DFT results

rocksaline MgMoN$_{2}$, P = 6 GPa
functional: DFT-PBEsol
arithmetic mean of the Voigt and Reuss shear moduli: 211.9 GPa
polycrystalline Young's modulus (Hill): 511.0 GPa
elastic constant C$_{11}$: 606.5 GPa
elastic constant C$_{12}$: 185.0 GPa
elastic constant C$_{13}$: 114.0 GPa